crystal & symmetry & theory & computed band-gap energy [eV] \\
\hline
LiSO3F & C2/m & r²SCAN+rVV10 & 6.84 \\